DFT results

indium pyrosilicate (C2/m) was studied in DFT-HSE06, where its calculated Eg^dir equals 4.84 eV and its calculated band gap with SOC equals 4.76 eV.
Within DFT-HSE06, Sr4(CN2)N2 (Pnma) is found to have a calculated Eg^dir of 2.27 eV and a calculated band gap with SOC of 2.14 eV.
In the lab, AlAs (F-43m) shows a smallest direct gap of 3.14 eV (zincblende, 300 K, transmission). zinc-blende AlAs (F-43m) was studied in DFT-HSE06, where its calculated Eg^dir equals 2.93 eV.
Within DFT-HSE06, Pb2O(SO4) (C2/m) is found to have a calculated Eg^dir of 4.49 eV and a calculated band gap with SOC of 4.15 eV.
Bi3AsSe3 (P2_1/m) was studied in DFT-HSE06, where its calculated Eg^dir equals 0.84 eV and its calculated band gap with SOC equals 0.24 eV.
Experiment gives CdSe (P63mc) a band gap of 1.75 eV (298 K). wurtzite cadmium(II) selenide was studied in DFT-HSE06, where its calculated Eg^dir equals 1.58 eV.
In the lab, La3AgGeS7 (P63) shows a band gap of 2.5 eV (hexagonal) and a density of 4.966 g/cm³ (hexagonal, calculated from X-ray cell). La3AgGeS7 (P63) was studied in DFT-HSE06, where its calculated Eg^dir equals 2.99 eV, its ρ equals 4.90 g/cm^3 and its ΔE vs. competing phases equals -36 meV atom⁻¹.
BiAsTe3 (Pnma) was studied in DFT-HSE06, where its calculated Eg^dir equals 1.13 eV and its calculated band gap with SOC equals 0.45 eV.